At the HSE06 level, GaAlN2 (space group P4/mmm) (at p = 6 GPa) shows a frequency of the lowest Γ-point optical mode (negative values denote imaginary frequencies) of 242.8 cm-1.